r2SCAN meta-GGA gives IrWTa14 (Cmmm) an elastic constant (C44) of 71.7 GPa, an elastic constant (C55) of 78.4 GPa and an elastic constant (C66) of 65.6 GPa.

r2SCAN meta-GGA predicts that YMoB4 (Pbam) has an elastic constant (C44) of 210 GPa, an elastic constant (C55) of 207 GPa and an elastic constant (C66) of 215 GPa.

r2SCAN meta-GGA predicts that Ga3Sc2La (P4/mmm) has an elastic constant (C11) of 93.1 GPa, an elastic constant (C12) of 64.9 GPa, an elastic constant (C13) of 58.0 GPa, an elastic constant (C33) of 111 GPa, an elastic constant (C44) of 61.4 GPa and an elastic constant (C66) of 64.5 GPa.

r2SCAN meta-GGA predicts that Mo5GeB2 (I4/mcm) has an elastic constant (C11) of 462 GPa, an elastic constant (C12) of 170 GPa, an elastic constant (C13) of 206 GPa, an elastic constant (C33) of 364 GPa, an elastic constant (C44) of 163 GPa and an elastic constant (C66) of 129 GPa.

r²SCAN+rVV10 gives YO(NO3) (Pcca) an elastic constant (C11) of 180 GPa, an elastic constant (C12) of 37.0 GPa, an elastic constant (C13) of 44.9 GPa, an elastic constant (C22) of 66.8 GPa, an elastic constant (C23) of 35.1 GPa and an elastic constant (C33) of 178 GPa.

r²SCAN+rVV10 predicts that SrAgScTe3 (Cmcm) has an elastic constant (C44) of 6.9 GPa, an elastic constant (C55) of 23.9 GPa and an elastic constant (C66) of 32.7 GPa.

r2SCAN meta-GGA gives In5Cu2Sr (Immm) an elastic constant (C11) of 95.7 GPa, an elastic constant (C12) of 38.2 GPa, an elastic constant (C13) of 28.4 GPa, an elastic constant (C22) of 120 GPa, an elastic constant (C23) of 43.8 GPa and an elastic constant (C33) of 91.4 GPa.

r²SCAN+U predicts that La3Ti3O8Se2 (P21/m) has an elastic constant (C11) of 155 GPa, an elastic constant (C12) of 74.4 GPa, an elastic constant (C13) of 83.1 GPa, an elastic constant (C22) of 198 GPa, an elastic constant (C23) of 86.5 GPa and an elastic constant (C33) of 160 GPa.

r²SCAN+U gives VBaO3 (C2221) an elastic constant (C44) of 72.2 GPa, an elastic constant (C55) of 67.7 GPa and an elastic constant (C66) of 81.1 GPa.

r2SCAN meta-GGA predicts that ZnCuHfSc (P4mm) has an elastic constant (C11) of 142 GPa, an elastic constant (C12) of 76.0 GPa, an elastic constant (C13) of 92.9 GPa, an elastic constant (C33) of 139 GPa, an elastic constant (C44) of 59.4 GPa and an elastic constant (C66) of 69.5 GPa.

r2SCAN meta-GGA predicts that InTa4GeC2 (P-6m2) has an elastic constant (C11) of 294 GPa, an elastic constant (C12) of 126 GPa, an elastic constant (C13) of 171 GPa, an elastic constant (C33) of 297 GPa and an elastic constant (C44) of 148 GPa.

r²SCAN+rVV10 predicts that beta-AuSe (C2/m) has an elastic constant (C44) of 19.7 GPa, an elastic constant (C55) of 19.0 GPa, an elastic constant (C66) of 5.2 GPa, an elastic constant (C15) of -14.1 GPa, an elastic constant (C25) of 7.6 GPa and an elastic constant (C35) of -5.4 GPa.

r2SCAN meta-GGA gives Ga3Pt2Mg2 (C2/m) an elastic constant (C11) of 165 GPa, an elastic constant (C12) of 70.8 GPa, an elastic constant (C13) of 65.3 GPa, an elastic constant (C22) of 202 GPa, an elastic constant (C23) of 93.5 GPa and an elastic constant (C33) of 176 GPa.

r2SCAN meta-GGA predicts that Ti4Ru3Ir (Pmmm) has an elastic constant (C11) of 377 GPa, an elastic constant (C12) of 154 GPa, an elastic constant (C13) of 150 GPa, an elastic constant (C22) of 380 GPa, an elastic constant (C23) of 184 GPa and an elastic constant (C33) of 381 GPa.

r2SCAN meta-GGA gives BaMo3O10 (P21/c) an elastic constant (C11) of 57.1 GPa, an elastic constant (C12) of 39.7 GPa, an elastic constant (C13) of 19.1 GPa, an elastic constant (C22) of 156 GPa, an elastic constant (C23) of 49.2 GPa and an elastic constant (C33) of 97.7 GPa.

r²SCAN+rVV10 gives Ti2PS2 (R-3m) an elastic constant (C11) of 174 GPa, an elastic constant (C12) of 43.9 GPa, an elastic constant (C13) of 18.2 GPa, an elastic constant (C33) of 63.0 GPa, an elastic constant (C44) of 17.6 GPa and an elastic constant (C14) of -5.6 GPa.

r2SCAN meta-GGA gives PdMoTi6 (I4/mmm) an elastic constant (C11) of 196 GPa, an elastic constant (C12) of 117 GPa, an elastic constant (C13) of 106 GPa, an elastic constant (C33) of 155 GPa, an elastic constant (C44) of 54.0 GPa and an elastic constant (C66) of 74.1 GPa.

r2SCAN meta-GGA predicts that 12H-Ru2Cr2Ba6Na2O17 has an elastic constant (C11) of 132 GPa, an elastic constant (C12) of 53.6 GPa, an elastic constant (C13) of 46.2 GPa, an elastic constant (C33) of 166 GPa and an elastic constant (C44) of 35.1 GPa.

r2SCAN meta-GGA predicts that GaIr4Y4 (C2/m) has an elastic constant (C44) of 33.3 GPa, an elastic constant (C55) of 56.5 GPa, an elastic constant (C66) of 42.1 GPa, an elastic constant (C15) of 2.3 GPa, an elastic constant (C25) of -7.4 GPa and an elastic constant (C35) of -7.5 GPa.

r2SCAN meta-GGA gives Hg7Ag2P8Br6 (C2/m) an elastic constant (C11) of 73.5 GPa, an elastic constant (C12) of 29.1 GPa, an elastic constant (C13) of 43.0 GPa, an elastic constant (C22) of 86.6 GPa, an elastic constant (C23) of 49.6 GPa and an elastic constant (C33) of 70.0 GPa.

r2SCAN meta-GGA gives MoNb5Ta2 (I4/mmm) an elastic constant (C11) of 235 GPa, an elastic constant (C12) of 192 GPa, an elastic constant (C13) of 149 GPa, an elastic constant (C33) of 276 GPa, an elastic constant (C44) of 14.1 GPa and an elastic constant (C66) of 60.5 GPa.

r2SCAN meta-GGA predicts that CuMo3Ti4 (Pmmm) has an elastic constant (C11) of 254 GPa, an elastic constant (C12) of 125 GPa, an elastic constant (C13) of 134 GPa, an elastic constant (C22) of 218 GPa, an elastic constant (C23) of 140 GPa and an elastic constant (C33) of 248 GPa.

r2SCAN meta-GGA gives Mn3CaP2 (C2/m) an elastic constant (C44) of 42.8 GPa, an elastic constant (C55) of 22.7 GPa, an elastic constant (C66) of 53.8 GPa, an elastic constant (C15) of 11.9 GPa, an elastic constant (C25) of 10.4 GPa and an elastic constant (C35) of 22.8 GPa.

r2SCAN meta-GGA predicts that LaCuMnSe3 (P21/m) has an elastic constant (C46) of -2.8 GPa.

r2SCAN meta-GGA predicts that In4IrRhY2 (Amm2) has an elastic constant (C44) of 25.1 GPa, an elastic constant (C55) of 47.2 GPa and an elastic constant (C66) of 73.7 GPa.

r2SCAN meta-GGA gives Sc2ZrN (Immm) (remark: elastically unstable) an elastic constant (C11) of 194 GPa, an elastic constant (C12) of 66.0 GPa, an elastic constant (C13) of 28.3 GPa, an elastic constant (C22) of 259 GPa, an elastic constant (C23) of 70.4 GPa and an elastic constant (C33) of 170 GPa.

r2SCAN meta-GGA predicts that MnRh5S (P4/mmm) has an elastic constant (C11) of 318 GPa, an elastic constant (C12) of 180 GPa, an elastic constant (C13) of 151 GPa, an elastic constant (C33) of 355 GPa, an elastic constant (C44) of 82.7 GPa and an elastic constant (C66) of 151 GPa.

r2SCAN meta-GGA predicts that Mg2BN2Br (C2/c) has an elastic constant (C46) of -2.2 GPa.

r2SCAN meta-GGA predicts that LiK3SiO4 (P21/c) has an elastic constant (C11) of 74.0 GPa, an elastic constant (C12) of 10.5 GPa, an elastic constant (C13) of 39.1 GPa, an elastic constant (C22) of 82.7 GPa, an elastic constant (C23) of 14.3 GPa and an elastic constant (C33) of 84.9 GPa.

r²SCAN+rVV10 predicts that In2MnSeS3 (P1) has an elastic constant (C44) of 25.3 GPa, an elastic constant (C55) of 25.6 GPa, an elastic constant (C66) of 25.8 GPa, an elastic constant (C14) of 0.4 GPa, an elastic constant (C15) of -2.3 GPa and an elastic constant (C16) of 2.6 GPa.

r2SCAN meta-GGA gives PtPd6V2 (C2/m) an elastic constant (C11) of 253 GPa, an elastic constant (C12) of 157 GPa, an elastic constant (C13) of 144 GPa, an elastic constant (C22) of 256 GPa, an elastic constant (C23) of 159 GPa and an elastic constant (C33) of 253 GPa.

r2SCAN meta-GGA predicts that HfCrAgS4 (Imma) has an elastic constant (C44) of 32.9 GPa, an elastic constant (C55) of 36.5 GPa and an elastic constant (C66) of 18.8 GPa.